PBE0@PBE gives the rubidium tantalum niobium oxide Rb<sub>2</sub>TaNbO<sub>6</sub> (P4/mmm) a calculated E<sub>g</sub>^dir of 4.517 eV.

GW (G0W0 from PBE) gives Pb<sub>2</sub>SbI (P3m1) a calculated E<sub>g</sub>^dir of 0.720 eV.

PBEsol0 gives PbAs<sub>2</sub>S<sub>4</sub> (Pnma) a calculated E<sub>g</sub>^dir of 2.210 eV.

PW91 gives ilmenite-type LiTaO<sub>3</sub> (applied [11-20]–[0001] shear of +1.8%) a calculated E<sub>g</sub>^dir of 4.521 eV. Experiment gives unstrained LiTaO3 (R3c) a smallest direct gap of 4.9 eV (298 K).